First-principles data

Pt2Mo (Immm) by LAK (remark: not checked against measurements; the lattice has imaginary phonons at 295 K in one or more functionals) => ρ₀λ product along a (constant mean free path approximation) 5.05 ×10⁻¹⁶ Ω m², ρ₀λ product along b (constant mean free path approximation) 11.0 ×10⁻¹⁶ Ω m², product of bulk resistivity and electron mean free path for current along c, with constant mean free path 15.1 ×10⁻¹⁶ Ω m², directionally averaged resistivity–mean free path product, constant-λ approximation 8.44 ×10⁻¹⁶ Ω m²